Calculated properties

[r2SCAN meta-GGA] zinc blende GaP (F4̄3m, cubic): density ρ = 4.13 g/cm3, E_hull (compound itself excluded from the hull) = -459 meV per atom, E_coh = 3.64 eV/atom [experiment: density = 4.138 g/cm³ (zinc blende), cohesive energy = 3.56 eV per atom]